r²SCAN+U run on K2Cr4O13 (space group Pc, #7) finished: rigidity modulus = 8 GPa, Young's modulus (Y) = 21 GPa
DFT (PBEsol) run on Ti5Te (space group C2/m, #12) finished: rigidity modulus = 54 GPa, Young's modulus (Y) = 140 GPa
r2SCAN meta-GGA run on LiDyPd6O8 (space group Pm-3) finished: rigidity modulus = 36 GPa, Young's modulus (Y) = 100 GPa
r2SCAN meta-GGA run on TaNb8 (space group I4/mmm, #139) finished: rigidity modulus = 31 GPa, Young's modulus (Y) = 87 GPa
r2SCAN meta-GGA run on FePt2 (space group I4/mmm, #139) finished: rigidity modulus = 85 GPa, Young's modulus (Y) = 228 GPa
r2SCAN meta-GGA run on Y2Co3Ge5 (space group Ibam, #72) finished: rigidity modulus = 34 GPa, Young's modulus (Y) = 93 GPa
r2SCAN meta-GGA run on Ta3Rh (space group Pm-3n, #223) finished: rigidity modulus = 118 GPa, Young's modulus (Y) = 304 GPa
r²SCAN+rVV10 run on ilmenite NaSbO3 (space group R-3) finished: rigidity modulus = 44 GPa, Young's modulus (Y) = 113 GPa